Calculations on a substitutional Zn impurity at the Ni site in Zr5NiSb3 (P63/mcm) (substitution level 1/4) with DFT-PBEsol yield a substitution energy E_sub of -0.06 eV.

Calculations on a neutral He interstitial in Pd3SbO8 (R-3m) (24-atom cell) with DFT-HSE06 yield an electronic density of states near the Fermi level (within about 0.4 eV) of 0.257 states/eV per atom.

With SevenNet-0 (machine-learned potential), we obtain for a substitutional Pb impurity at the K site in KTaO3 (Pm-3m) (substitution level 1/8) a substitution energy E_sub of 2.20 eV.

With SevenNet-0 (machine-learned potential), we obtain for PbCdOCl2 (P21/c) a volume per atom of 24.3 A^3/atom.

Calculations on a substitutional Cd impurity at the Ge site in Hf4Co7Ge6 (Im-3m) (dopant: Cd, 8.33%) with DFT-HSE06 yield an electronic density of states near the Fermi level (within about 0.4 eV) of 0.110 states/eV per atom.

Calculations on Cs4Fe2O5 (C2/c) with DFT-PBEsol (remark: not the ground state) yield a calculated gap between the highest occupied and lowest unoccupied levels of 0.134 eV.

Calculations on a neutral Ru-on-Ga antisite defect in RuGa (P4/mmm) (biaxially strained by -1.5% in the (001) plane, supercell of 32 atoms, gallium-rich) with SOGGA11 (remark: doubtful: it includes the strain energy of another functional's geometry) yield an E_form of 1.96 eV.

With r2SCAN+rVV10, we obtain for the Ru4Ni(001) surface (Immm) (19.6 Å thick layer) a surface energy per unit area of 3.22 J/m2.

With r2SCAN+SOC, we obtain for a substitutional Li impurity at the Ag site (next to 9 Ag and 1 Sc) in ScAg5 (P4/mmm) (substitution level 1/20) (remark: doubtful: it includes the strain energy of another functional's geometry) a substitution energy E_sub of -0.35 eV.

Calculations on a neutral Ga-on-Sb antisite defect (site 3 of 3) in Ga5AlP3Sb3 (Pmm2) (supercell of 24 atoms) with N12 yield a calculated gap between the highest occupied and lowest unoccupied levels of 0.000 eV.

With DFT-PBEsol, we obtain for the Al2BAs3(100) surface (I-4m2) (7.5 Å thick layer) an E_vac − E_VBM of 4.80 eV.

With DFT-PBEsol, we obtain for the Zr2Ni4InGa(10-10) surface (P-3m1) (3.6 Å thick layer) an electron work function of 3.80 eV.

Calculations on a two-dimensional structure of tetragonal antiperovskite Li2HOCl (thickness of 3 layers) with DFT (LDA) yield a cleaving energy of 1.76 J/m2.

With DFT-HSE06, we obtain for a neutral Rh vacancy in LaRh4Ge2 (P42/mnm) (28-atom cell) an electronic density of states near the Fermi level (within about 0.4 eV) of 0.506 states/eV per atom.

With optB88-vdW, we obtain for a substitutional Bi impurity at the Sn site in HfSnO4 (Cmmm) (substitution level 1/8) a net spin magnetic moment per cell of 0.924 μB and a largest local magnetic moment (spin contribution) of 0.164 μB.

With DFT-HSE06, we obtain for a neutral Mg vacancy in MgPbSnS3 (P3m1) (24-atom cell) a calculated maximum bandgap in the neighbourhood of the Fermi energy of 1.147 eV and a calculated gap between the highest occupied and lowest unoccupied levels of 1.147 eV.